DFT results

compound; space group; experimental value; theory; electron effective mass [mₑ]
Ba3Cu2Sc2O5S2; I4/mmm; -; DFT (r2SCAN); 0.49
InMnIBr2; P21/m, No. 11; -; r2SCAN+U+rVV10; 1.10
AcCoN3 (actinium cobalt nitride); C2/m, No. 12; -; DFT (r2SCAN); 1.70
NiBa2PoO6; C2/m, No. 12; -; r2SCAN+U; 0.61
W3Te4Se2; P-6m2, No. 187; -; r2SCAN+rVV10; 0.46
C10H14MnN4O8; P-1, No. 2; -; r2SCAN+rVV10; 3.20
FeTaTe2; Cm; -; r2SCAN+rVV10; 1.20
RbLi3Ta4O12; Im-3; -; DFT (r2SCAN); 0.58
Ga2Te3 (gallium telluride); C2/m, No. 12; Ga2Te3 (α, cubic, F-43m): electron mass 0.39 m_e; r2SCAN+rVV10; 0.23
SnPb2As2S6; P-3, No. 147; -; r2SCAN+rVV10; 0.75
MoNd2Te3O12; Pnma, No. 62; -; r2SCAN+rVV10; 1.90
Rb4HfO4 (rubidium hafnium oxide); P-1, No. 2; -; DFT (r2SCAN); 0.48
HoPSeS3; P-1; -; r2SCAN+rVV10; 0.83
CsLuZnS3; Cmcm; -; r2SCAN+rVV10; 0.58
Ni2K3SbO6; C2/m, No. 12; -; r2SCAN+U; 0.43
SiO2; Ibam, No. 72; SiO2 (amorphous): electron mass 0.5 m_e (film, tunnelling effective mass, thermally grown thin oxide, Fowler-Nordheim tunnelling); DFT (r2SCAN); 0.51
K2Al2O9P2; P-1, No. 2; -; DFT (r2SCAN); 0.52
K3BeH5 (potassium beryllium hydride); I4/mcm, No. 140; -; DFT (r2SCAN); 0.97
ZnBeSe2; Pmn21; -; DFT (r2SCAN); 0.37
KAmO4 (potassium americium oxide); C2/c, No. 15; -; DFT (r2SCAN); 3.30
Ag2EuSiSe4; I222, No. 23; -; r2SCAN+rVV10; 0.23
Ta2Sm4Na2K2O13; C2/c, No. 15; -; DFT (r2SCAN); 0.68
LiCrMo2O8 (lithium chromium molybdenum oxide); P-1, No. 2; -; r2SCAN+U; 5.30
Bi4Ru6O19 (bismuth ruthenium oxide); P1, No. 1; -; DFT (r2SCAN); 9.50